DFT results

Crystal & Method & Remark & Result \\
\hline
A15 W(100)/face-centered cubic Al(100) junction & r²SCAN+rVV10 & - & ideal work of separation (W_sep) 4.48 J/m²; shortest film–substrate distance 2.46 Å; ΔΦ (film relative to the substrate) 0.08 eV \\
bct In(101)/rhombohedral Sb₂Te₂Se(0001) junction & r²SCAN+rVV10 & this method failed a lab check: work of separation & ideal work of separation (W_sep) 0.42 J/m² \\
tetragonal TiAlN₂(001) [rock salt (100)]/cubic HoTl(100) junction & r²SCAN+rVV10 & - & ideal work of separation (W_sep) 2.12 J/m²; shortest film–substrate distance 2.52 Å; ΔΦ (film relative to the substrate) -1.83 eV \\
TiN(001) on Si2N2O(110) (sinoite structure) & r²SCAN+rVV10 & this method failed its lab check & separation work 1.51 J/m²; W_ad (capped at 2γ_metal) 1.51 J/m²; contact angle 99 deg \\